At the r2SCAN+rVV10 level, Na3OBr (space group Pm-3m) shows a volumetric mass density of 2.98 g/cc, a ΔE vs. competing phases of -7 meV/atom and a cohesive energy of the solid of 3.12 eV per atom. At the r2SCAN+rVV10 level, Mg5SeS4 (space group I4/mmm) shows a volumetric mass density of 3.02 g/cc, a ΔE vs. competing phases of 11 meV/atom and a cohesive energy of the solid of 4.05 eV per atom.